Computed values

compound, space group, case, functional, electron affinity (EA) [eV]
Mg2O4Si, #164, "(10-10) surface plane, a half-occupied layer of Mg termination above 2 O, from the bulk band edges", HSE06 hybrid DFT, -2.31